Ni9AuSb2 [P4/mmm]
functional: SevenNet-l3i5 (machine-learned potential)
elastic constant C44: 71.28 GPa
Poisson's ratio (Hill average): 0.350
longitudinal speed of sound in a polycrystal: 4.863 km/s
transverse speed of sound in a polycrystal: 2.337 km/s
elastic Debye temperature: 334.4 K

Sn3Cd2SeTe4 [R3m]
functional: PET-MAD-S 1.6 (machine-learned potential)
elastic constant C44: 21.51 GPa
Poisson's ratio (Hill average): 0.314
longitudinal speed of sound in a polycrystal: 3.266 km/s
transverse speed of sound in a polycrystal: 1.699 km/s
elastic Debye temperature: 182.9 K

NaYbSe2 [P6_3/mmc]
functional: PET-OMat-S (machine-learned potential)
elastic constant C44: 9.61 GPa
Poisson's ratio (Hill average): 0.296
longitudinal speed of sound in a polycrystal: 3.417 km/s
transverse speed of sound in a polycrystal: 1.840 km/s
elastic Debye temperature: 207.3 K

Rb5RhSO2 [P4/mmm]
functional: DFT (PBEsol)
elastic constant C44: 7.12 GPa
largest spin moment on one atom: 1.306 μB
Poisson's ratio (Hill average): 0.303
longitudinal speed of sound in a polycrystal: 3.246 km/s
transverse speed of sound in a polycrystal: 1.724 km/s
elastic Debye temperature: 183.0 K